DFT results

We ran HSE06 on r2SCAN geometries on a Zn atom (bonded to 3 O; to 4 O without the defect; 3.40 Å from the defect) at an O vacancy with one H 2.2 Å away (charge -1; as H on metal; the missing O was bonded to 4 Zn; the metals nearest to the vacant site are Zn at 1.6 Å, Zn at 1.6 Å, Zn at 1.9 Å, Zn at 2.3 Å and Zn at 3.4 Å) in amorphous indium zinc oxide with an atomic In:Zn ratio of 1:5 (remark: such values missed their lab check; a learned potential made the glass; it may ionize in a larger cell; metals trap two of the electrons, and in HSE06 such forms are almost never as stable as charge +1) and found that its nuclear quadrupole coupling constant C_Q of ⁶⁷Zn is 55.5 MHz.
When a Zn atom (neighbours O at 1.94, 1.98 and 2.03 Å; H at 1.64 Å; nearest metal Zn at 2.87 Å; 1.64 Å from the defect) at an O vacancy holding one H (charge +1; as H on metal; the missing O was bonded to 1 In and 2 Zn; nearest metals Zn at 1.9 Å, Zn at 2.0 Å, In at 2.3 Å, Zn at 2.8 Å and Zn at 3.1 Å) in In-Ga-Zn oxide (amorphous, 5:1:6 metal atomic ratio) is calculated with r²SCAN (remark: such values missed their lab check; a learned potential made the glass; includes a lasting rearrangement of the glass), the nuclear quadrupole coupling constant C_Q of ⁶⁷Zn is 10.3 MHz and the electric field gradient asymmetry parameter is 0.86.
We ran LAK on r2SCAN geometries on a Zn atom (bonded to 4 O; to 5 O without the defect; 2.35 Å from the defect) at an O vacancy holding one H (charge -1; as H on metal; the missing O was bonded to 3 In and 1 Zn; nearest metals In at 2.0 Å, In at 2.1 Å, Zn at 2.4 Å, Zn at 3.2 Å and Zn at 3.2 Å) in In-Ga-Zn oxide (amorphous, 2:1:3 metal atomic ratio) (remark: such values missed their lab check; a learned potential made the glass; it may ionize in a larger cell; metals trap two of the electrons, and in HSE06 such forms are almost never as stable as charge +1; includes a lasting rearrangement of the glass) and found that its nuclear quadrupole coupling constant C_Q of ⁶⁷Zn is 18.7 MHz.
We ran r²SCAN on a Zn atom (bonded to 4 O; 2.97 Å from the defect) at an O vacancy holding two H (charge 0; as two H on metals; the missing O was bonded to 2 In and 1 Zn; nearest metals Zn at 2.0 Å, In at 2.2 Å, In at 2.5 Å, Zn at 2.7 Å and In at 3.5 Å) in amorphous In-Zn oxide (In:Zn = 5:1) (remark: such values missed their lab check; a learned potential made the glass; includes a lasting rearrangement of the glass) and found that its nuclear quadrupole coupling constant C_Q of ⁶⁷Zn is -20.5 MHz and its electric field gradient asymmetry parameter is 0.89.
When a Zn atom (bonded to 4 O; 3.36 Å from the defect) at an O vacancy (charge 0; the missing O was bonded to 1 Ga and 3 Zn; nearest metals Zn at 1.5 Å, Zn at 1.6 Å, Zn at 1.6 Å, Ga at 2.6 Å and Zn at 3.2 Å) in amorphous gallium zinc oxide with an atomic Ga:Zn ratio of 1:5 is calculated with HSE06 on r2SCAN geometries (remark: such values missed their lab check; a learned potential made the glass), the nuclear quadrupole coupling constant C_Q of ⁶⁷Zn is 20.6 MHz.
We ran LAK on r2SCAN geometries on a Zn atom (bonded to 4 O; 3.40 Å from the defect) at interstitial H (charge -1; as a hydroxyl; nearest metals Ga at 2.6 Å, Ga at 2.6 Å, Ga at 2.8 Å, Ga at 3.4 Å and Zn at 3.4 Å) in In-Ga-Zn oxide (amorphous, 2:3:1 metal atomic ratio) (remark: such values missed their lab check; a learned potential made the glass; it may ionize in a larger cell; metals trap two of the electrons, and in HSE06 such forms are almost never as stable as charge +1) and found that its nuclear quadrupole coupling constant C_Q of ⁶⁷Zn is 17.4 MHz.
We ran r²SCAN on a Zn atom (bonded to 4 O; 2.43 Å from the defect) at interstitial H (charge -1; as a hydroxyl; nearest metals Zn at 2.4 Å, Zn at 2.4 Å, Zn at 2.6 Å, Zn at 2.7 Å and Zn at 3.2 Å) in amorphous Ga-Zn oxide (Ga:Zn = 1:1) (remark: such values missed their lab check; a learned potential made the glass; metals trap two of the electrons; includes a lasting rearrangement of the glass) and found that its nuclear quadrupole coupling constant C_Q of ⁶⁷Zn is -7.8 MHz and its electric field gradient asymmetry parameter is 0.45.
When a Zn atom (bonded to 4 O; 3.01 Å from the defect) at an O vacancy holding one H (charge -1; as H on metal; the missing O was bonded to 3 Ga; nearest metals Ga at 1.5 Å, Ga at 1.7 Å, Ga at 2.1 Å, Zn at 3.6 Å and Ga at 3.6 Å) in amorphous gallium zinc oxide with an atomic Ga:Zn ratio of 2:1 is calculated with LAK on r2SCAN geometries (remark: such values missed their lab check; a learned potential made the glass; metals trap two of the electrons), the nuclear quadrupole coupling constant C_Q of ⁶⁷Zn is 17.7 MHz.